Simulation summary

crystal; space group; case; theory; compression modulus [GPa]; observed
LiPdGa2; Fm-3m; at 5 GPa; PBEsol; 124; -
ordered Ga₀.₅Al₀.₅As; Pmn2₁, no. 31; -; GFN1-xTB (tight binding); 62; -
rock-salt cadmium monoxide; -; -; PBEsol; 146; bulk modulus = 148 GPa (halite, static compression)
ordered Zr₀.₅Ti₀.₅Si; Pmmm, no. 47; -; PET-OMat-S (machine-learned potential); 115; -
HfZr₂Nb₂N₅; R3m, no. 160; -; PET-MAD-S 1.6 (machine-learned potential); 224; -
ordered Na₀.₅Li₀.₅BO₂; C2, no. 5; -; MACE-MPA-0 (machine-learned potential); 150; -
TiNbV2N4; P3m1; -; PET-OMat-S (machine-learned potential); 236; -
ordered In₀.₄Ga₀.₄Al₀.₂As; C2, no. 5; -; MACE-MPA-0 (machine-learned potential); 59; -